PBEsol gives AuNiPdSn in P3m1 an electronic DOS in a window of about ±0.4 eV centered on the Fermi energy of 0.512 states/eV per atom.